First-principles data

Q: What does r2SCAN meta-GGA give for BAs (F-43m) with 3.12% of the B atoms replaced by Zn (1.1×10²¹ cm⁻³) (periodic array of neutral dopants, at the undoped r2SCAN lattice, site symmetry -43m) (remark: not checked against measurements)?
A: The average Zn nearest-neighbor distance is 2.261 angstrom, the Zn off-center displacement is 0.00 angstrom and the average bond length of the replaced host atom before doping is 2.072 angstrom.